First-principles data

When thermal ALD of RuSi on Ru/Si-terminated CsCl-type RuSi(110) from RuCp2, then SiHCl3, then H2 (doses: 10 Pa for 2 s then 100 Pa for 10 s then 100 Pa for 10 s, with 5 s purges) is calculated with a mean-field microkinetic model on r²SCAN+rVV10//rev-vdW-DF2 (worse than guessing on published processes) (remark: this model missed its lab check; growth from the precursor alone may be false; the model has no sink for the precursor's carbon, so any that stays limits growth; some by-products' volatility is assumed; no growth of RuSi; that may be false, as this functional puts deposition too far uphill), the net Ru growth per cycle (100 °C) is 0.00 atoms/nm² and the net Si growth per cycle (100 °C) is 0.00 atoms/nm². When Ru thermal ALD on Ru(0001) with RuCl₄ as the precursor and SiH(CH₃)₃ as the co-reactant (doses: 10 Pa for 2 s then 100 Pa for 10 s, with 5 s purges) is calculated with a mean-field microkinetic model on optB88-vdW//rev-vdW-DF2 (worse than guessing on published processes) (remark: this model missed its lab check; no growth of Ru, with solid C favoured; that may be false, as this functional puts deposition too far uphill), the net Ru growth per cycle (100 °C) is 0.00 atoms/nm², the net Ru growth per cycle (200 °C) is 0.00 atoms/nm², the net Ru growth per cycle (300 °C) is 0.00 atoms/nm² and the net Ru growth per cycle (400 °C) is 0.00 atoms/nm².